Cu [No. 225], ordered alloy with Y substituting for 1 of 16 Cu atoms, neutral Cu15Y cell of space group Im-3m, uniaxial tension along [110], other stress components relaxed by RPBE → true stress at 1% elongation 0.82 GPa, true stress at 2.5% elongation 1.67 GPa, true stress at 3.8% elongation 2.12 GPa, true stress at 4.4% elongation 2.27 GPa, true stress at 5% elongation 2.37 GPa, true stress at 6.1% elongation 2.45 GPa
InAs [No. 216], relaxed [100] tensile loading at a fixed hydrostatic pressure of 8 GPa, with the pressurized crystal as the stress and strain reference by PBEsol → true stress at 15% elongation 9.42 GPa, true stress at 17.5% elongation 11.1 GPa
Rh [No. 225], uniaxial strain εzz, z ⊥ (110), εxx = εyy = εxy = 0 by PBEsol (remark: past the first instability in r2SCAN) → true stress at 30% elongation 37.9 GPa, true stress at 33% elongation 38.1 GPa, true stress at 36% elongation 38.3 GPa, true stress at 39% elongation 38.6 GPa, true stress at 42% elongation 38.8 GPa, true stress at 45% elongation 38.9 GPa
Ge [No. 227], ordered alloy with Ga substituting for 1 of 16 Ge atoms, R3m Ge15Ga cell, zero net charge, [111] tensile loading, transverse and shear stresses relaxed by RPBE → true stress at 15% elongation 10.7 GPa, true stress at 17.5% elongation 11.2 GPa, true stress at 20% elongation 10.9 GPa
Ti2AlN [P63/mmc], MAX-phase structure, in tension along [0001], other stresses relaxed by r2SCAN → true stress at 1% elongation 2.67 GPa, true stress at 2.5% elongation 6.53 GPa, true stress at 5% elongation 12.6 GPa, true stress at 7.5% elongation 18.0 GPa, true stress at 10% elongation 22.5 GPa, true stress at 12.5% elongation 26.0 GPa
ZrN [Fm-3m], in tension along [211], other stresses relaxed by RPBE → true stress at 1% elongation 3.22 GPa, true stress at 2.5% elongation 7.89 GPa, true stress at 5% elongation 15.1 GPa, true stress at 7.5% elongation 21.4 GPa, true stress at 10% elongation 26.1 GPa, true stress at 12.5% elongation 29.2 GPa
W [No. 229], ordered alloy with Rh substituting for 1 of 16 W atoms, W15Rh (Pm-3m), neutral cell, [100] uniaxial tension with lateral and shear stresses relaxed by RPBE → true stress at 1% elongation 3.29 GPa, true stress at 2.5% elongation 7.72 GPa, true stress at 5% elongation 13.8 GPa, true stress at 7.5% elongation 18.3 GPa, true stress at 10% elongation 20.8 GPa, true stress at 12.5% elongation 21.5 GPa
RuSi [No. 221], uniaxial strain εzz, z ⊥ (111), εxx = εyy = εxy = 0 by RPBE → true stress at 1.2% elongation 3.79 GPa, true stress at 3% elongation 8.75 GPa, true stress at 6% elongation 15.3 GPa
PtAl2 [No. 225], fluorite-type structure, uniaxial strain normal to (100), lateral lattice fixed by RPBE (remark: past the first instability in r2SCAN) → true stress at 45% elongation 26.7 GPa, true stress at 48% elongation 26.5 GPa, true stress at 51% elongation 26.2 GPa, true stress at 54% elongation 25.9 GPa
Al3Sc [No. 221], L12 phase, uniaxially strained perpendicular to the (110) planes, in-plane lattice constrained by RPBE (remark: past the first instability in r2SCAN) → true stress at 42% elongation 13.3 GPa
CaO [No. 225], under uniaxial tension along [111], all other stress components relaxed by r2SCAN → true stress at 15% elongation 30.3 GPa, true stress at 17.5% elongation 34.9 GPa
CoAl [Pm-3m], in uniaxial strain normal to (100), lateral lattice held by r2SCAN (remark: run without spin, though a magnetic state lies lower at the highest stress; past the first instability in r2SCAN) → true stress at 48% elongation 40.9 GPa, true stress at 51% elongation 41.3 GPa, true stress at 54% elongation 41.6 GPa, true stress at 57% elongation 41.7 GPa, true stress at 60% elongation 41.7 GPa, true stress at 63% elongation 41.4 GPa
Ru [No. 194], ordered alloy with Al substituting for 1 of 16 Ru atoms, P-6m2 Ru15Al cell, zero net charge, [0001] tensile loading, transverse and shear stresses relaxed by r2SCAN (remark: run without spin, though a magnetic state lies lower at the highest stress) → true stress at 15% elongation 33.4 GPa, true stress at 17.5% elongation 31.7 GPa
NbN [No. 225], relaxed [100] tensile loading at a fixed hydrostatic pressure of 8 GPa, with the pressurized crystal as the stress and strain reference by RPBE (remark: in r2SCAN the structure is unstable, or nearly so, even before it's strained) → true stress at 15% elongation 30.7 GPa, true stress at 17.5% elongation 30.2 GPa
KTaO3 [No. 221], cubic perovskite, uniaxial tensile stress along [100], all other stress components zero by RPBE (remark: past the first instability in r2SCAN) → true stress at 1% elongation 3.43 GPa, true stress at 2.5% elongation 7.91 GPa, true stress at 5% elongation 13.9 GPa, true stress at 7.5% elongation 18.4 GPa, true stress at 10% elongation 21.6 GPa, true stress at 12.5% elongation 23.9 GPa
HfC [No. 225], under uniaxial tension along [111], all other stress components relaxed by PBEsol → true stress at 1% elongation 4.22 GPa, true stress at 2.5% elongation 10.6 GPa, true stress at 5% elongation 21.0 GPa, true stress at 7.5% elongation 31.0 GPa, true stress at 10% elongation 40.3 GPa, true stress at 12.5% elongation 48.9 GPa
CuI [F-43m], in tension along [110], other stresses relaxed by r2SCAN → true stress at 1% elongation 0.44 GPa, true stress at 2.5% elongation 1.08 GPa, true stress at 5% elongation 2.07 GPa, true stress at 7.5% elongation 2.95 GPa, true stress at 10% elongation 3.69 GPa, true stress at 12.5% elongation 4.23 GPa
TiN [No. 225], ordered alloy with Sc substituting for 1 of 8 Ti atoms, neutral Ti7ScN8 cell of symmetry Fm-3m, in tension along [100], other stresses relaxed by RPBE → true stress at 1% elongation 4.48 GPa, true stress at 2.5% elongation 10.2 GPa, true stress at 5% elongation 17.5 GPa, true stress at 7.5% elongation 22.7 GPa, true stress at 10% elongation 26.0 GPa, true stress at 12.5% elongation 27.4 GPa
BN [No. 186], wurtzite-type, stretched along [2-1-10] with transverse and shear stresses relaxed to zero by PBEsol (remark: past the first instability in r2SCAN) → true stress at 17.5% elongation 90.6 GPa, true stress at 20% elongation 94.1 GPa, true stress at 22.5% elongation 95.9 GPa, true stress at 25% elongation 96.0 GPa, true stress at 27.5% elongation 94.7 GPa, true stress at 30% elongation 91.9 GPa
Si2N2O [Cmc21], sinoite structure, axes c < b < a, in tension along [010], other stresses relaxed by RPBE → true stress at 15% elongation 31.9 GPa, true stress at 17.5% elongation 35.9 GPa, true stress at 20% elongation 39.4 GPa, true stress at 22.5% elongation 42.3 GPa, true stress at 25% elongation 44.7 GPa, true stress at 27.5% elongation 45.9 GPa
MoS2 [No. 194], 2H polytype, [10-10] uniaxial tension, all other stress components zero by optB88-vdW → true stress at 15% elongation 19.6 GPa, true stress at 17.5% elongation 21.3 GPa, true stress at 20% elongation 22.6 GPa, true stress at 22.5% elongation 23.6 GPa, true stress at 25% elongation 24.1 GPa, true stress at 27.5% elongation 24.0 GPa
CdSe [No. 186], wurtzite-type, stretched along [10-10] with transverse and shear stresses relaxed to zero by RPBE → true stress at 1% elongation 0.40 GPa, true stress at 2.5% elongation 1.02 GPa, true stress at 5% elongation 2.05 GPa, true stress at 7.5% elongation 3.03 GPa, true stress at 10% elongation 3.90 GPa, true stress at 12.5% elongation 4.59 GPa
ZnO [No. 186], wurtzite-type, stretched along [2-1-13] with transverse and shear stresses relaxed to zero by r2SCAN → true stress at 20.6% elongation 18.9 GPa
AlSb [No. 216], under uniaxial tension along [111], all other stress components relaxed by PBEsol → true stress at 1% elongation 0.90 GPa, true stress at 2.5% elongation 2.23 GPa, true stress at 5% elongation 4.38 GPa, true stress at 7.5% elongation 6.33 GPa, true stress at 10% elongation 8.04 GPa, true stress at 12.5% elongation 9.41 GPa
SnO2 [No. 136], rutile-type, [100] uniaxial tension, all other stress components relaxed by RPBE → true stress at 15% elongation 14.9 GPa, true stress at 17.5% elongation 16.4 GPa, true stress at 20% elongation 17.5 GPa, true stress at 22.5% elongation 18.0 GPa
Mo [Im-3m], ordered alloy with Pt on 1 of 16 Mo sites, neutral Mo15Pt cell of symmetry Pm-3m, in tension along [100], other stresses relaxed by PBEsol → true stress at 1% elongation 3.16 GPa, true stress at 2.5% elongation 7.47 GPa, true stress at 5% elongation 13.6 GPa, true stress at 7.5% elongation 18.2 GPa, true stress at 8.8% elongation 19.7 GPa, true stress at 10% elongation 20.7 GPa
NiAl3 [No. 62], cementite-type, c < a < b, relaxed uniaxial tension along [001] by PBEsol → true stress at 1% elongation 1.42 GPa, true stress at 2.5% elongation 3.22 GPa, true stress at 5% elongation 6.05 GPa, true stress at 7.5% elongation 8.20 GPa, true stress at 10% elongation 8.88 GPa, true stress at 12.5% elongation 9.59 GPa
Mo2C [No. 60], ζ-Fe2N-type, axis choice a < c < b, pulled along [001] under uniaxial-stress conditions by RPBE (remark: past the first instability in r2SCAN) → true stress at 15% elongation 33.1 GPa, true stress at 17.5% elongation 34.3 GPa, true stress at 20% elongation 34.8 GPa, true stress at 22.5% elongation 34.9 GPa, true stress at 25% elongation 34.4 GPa, true stress at 27.5% elongation 33.1 GPa
ZnSe [No. 216], under uniaxial tension along [111], all other stress components relaxed by RPBE → true stress at 12.5% elongation 6.68 GPa, true stress at 15% elongation 5.68 GPa
SrF2 [No. 225], CaF2-type, under uniaxial tensile stress along [110] by RPBE → true stress at 1% elongation 0.65 GPa, true stress at 2.5% elongation 1.57 GPa, true stress at 5% elongation 2.95 GPa, true stress at 7.5% elongation 4.10 GPa, true stress at 10% elongation 5.04 GPa, true stress at 12.5% elongation 5.80 GPa
BeSe [No. 216], under uniaxial tension along [100], all other stress components relaxed by r2SCAN → true stress at 15% elongation 16.7 GPa, true stress at 17.5% elongation 19.3 GPa, true stress at 20% elongation 21.7 GPa, true stress at 22.5% elongation 24.1 GPa, true stress at 25% elongation 26.2 GPa, true stress at 27.5% elongation 28.2 GPa
BaZrO3 [Pm-3m], cubic perovskite structure, in tension along [100], other stresses relaxed by RPBE (remark: past the first instability in r2SCAN) → true stress at 20% elongation 17.0 GPa, true stress at 22.5% elongation 16.9 GPa, true stress at 25% elongation 16.7 GPa, true stress at 27.5% elongation 16.4 GPa